* K$_{4}$MgW$_{3}$O$_{12}$ [#2]: r2SCAN distance to the next valence band 0.00 eV
* BaB$_{4}$O$_{6}$F$_{2}$ [#14]: r2SCAN electron mass (along b) 0.53 m_e, electron mass (at 15° from [10−1]) 0.67 m_e, electron mass (at 25° from [101]) 0.78 m_e
* IrSi [#14]: r2SCAN bulk modulus 224 GPa
* LaAgSeS [#166]: r2SCAN+rVV10 nearest neighbours (Ag–Se) 2.71 Å, nearest neighbours (La–S) 2.79 Å